PET-OMAD-S (machine-learned potential) run on Pb12S10TeSe (space group C2/m) finished: average volume per atom = 26.6 Å^3/atom
PBEsol run on ScZr3Rh12 (space group P4/mmm, No. 123), neutral zirconium-on-rhodium antisite defect (Zr_Rh) (site 4 of 5), 32-atom cell, chemical potentials of the pure elements finished: formation energy E_f = -0.36 eV
r2SCAN run on Ta2C (space group P-31m), (10-10) surface, 12.4 Å film finished: density of states N(E) averaged over approximately EF ± 0.2 eV = 0.488 states/eV per atom
SevenNet-0 (machine-learned potential) run on CrFeRh14 (space group P4/mmm, No. 123), neutral iron-on-rhodium antisite defect (Fe_Rh) (site 2 of 5), 32-atom cell, chemical potentials of the pure elements finished: formation energy E_f = -0.45 eV
rVV10 run on Cu2TeBr6 (space group R-3, No. 148), 2D slab, layer number N = 1 finished: electron band mass = 0.34 m_0
r2SCAN run on Fe3Co4, (001) thin film, t_film ≈ 10 Å, surface ∥ parent {100}_cubic, outermost Co → Mn finished: magnetic moment per atom = 2.89 μB/atom
rVV10 run on Hf3TiS3Se5 (space group Pm, No. 6), 2D slab, 2 monolayers finished: E_vac − E_CBM = 5.50 eV
HSE06 run on MnPdTe4 (space group C2/m, No. 12), (010) surface plane, film 4.0 angstroms in thickness finished: magnetic moment per atom = 0.83 μB/atom
HSE06 run on KN3 (space group R-3m, No. 166), (11-20) surface plane, film 4.1 angstroms in thickness finished: IP = 6.00 eV
LDA run on RbICl (space group P-1, No. 2) (remark: doubtful: it includes the strain energy of another functional's geometry) finished: formation energy = -1.55 eV per atom
LDA run on Sr2BaCd3Pb2Te8 (space group C2/m, No. 12) (remark: doubtful: it includes the strain energy of another functional's geometry) finished: ΔE_mix vs. P2/m SrBa2PbTe4 and P2/m SrCd2PbTe4 = 51.75 meV per atom
MACE-MPA-0 (machine-learned potential) run on Nb8CN3 (space group P-3m1, No. 164), phosphorus at the nitrogen position (P_N) (site 2 of 2), site fraction 1/12 finished: energy of substitution = 2.26 eV